Crystal; Symmetry; Method; net spin moment [μB per atom]
NiSSb; P213, no. 198; DFT (r2SCAN); 0.0